DFT results

We ran r²SCAN+rVV10 on V3Sb4 (C2/m) and found that its volume is 22.4 Å³ per atom.
When Cu3 Ga1 O6 (Pna2_1, orthorhombic) is calculated with r2SCAN, the volume is 9.9 Å³ per atom.
When RuV2O5 (P1) is calculated with r²SCAN+U, the density is 5.64 g/cm³, the energy above competing phases is 56 meV/atom and the states at Fermi level is 0.12 per eV per atom.
We ran r²SCAN+rVV10 on CoGaNbS4 (Pm) and found that its volume is 19.1 Å³ per atom.